DFT results

Calculations on WP2O7 (space group No. 205) with r2SCAN+U yield a formation energy of -2.3 eV per atom.